First-principles data

According to HSE06 on r²SCAN geometries, an O atom (bonded to 2 In and 2 Zn at 1.91 to 2.49 Å) in low-density non-crystalline InGaZnO4 (mass density 5.53 g/cm³) (defect-free, quenched sample 7) (remark: such values missed their lab check; a learned potential made the glass) has a nuclear quadrupole coupling constant C_Q of ¹⁷O of 3.10 MHz.